{"compound": "monoclinic Au₂CdSiSe₂Te₂", "space_group": "C2, no. 5", "method": "GGA-PBEsol", "electron effective mass [m0]": 0.20}
{"compound": "rhombohedral KIrS₂", "space_group": "R3̄m, no. 166", "method": "r²SCAN", "electron effective mass [m0]": 0.42}
{"compound": "tetragonal LiCdPSe₄", "space_group": "I4̄, no. 82", "method": "mBJ", "electron effective mass [m0]": 1.33}
{"compound": "NaSnP", "space_group": "R3m", "method": "r²SCAN", "electron effective mass [m0]": 0.28}